DFT results

crystal; system; theory; remark; result
bare Mo(110); "MoO2Cl2 adsorbed on a full inhibitor layer of pinacolborane (bound by HBpin → BC6H12O2* + ½ H2; 2.6 per nm²), 1.54 nm² cell, gas at 10 Pa"; transition-state theory on optB88-vdW//r²SCAN+rVV10; "not checked against measurements; its electronic state is in doubt; the adsorbed precursor is ionized, so this holds only at about one per cell; with estimated vibrations"; log₁₀ of the equilibrium fractional surface coverage of the undissociated molecule at 400 °C, reactions excluded -5.0
Ru(0001) (clean surface); "tris(acetylacetonato)ruthenium adsorbed on a full inhibitor layer of (dimethylamino)trimethylsilane (bound by SiMe3(NMe2) → SiC5H14N* + ½ H2; 1.9 per nm²), less one molecule per cell,, A = 1.57 nm², P = 10 Pa"; transition-state theory on rev-vdW-DF2//r²SCAN+rVV10; "not checked against measurements; with estimated vibrations"; log₁₀ of the equilibrium fractional surface coverage of the undissociated molecule at 250 °C, reactions excluded -11.1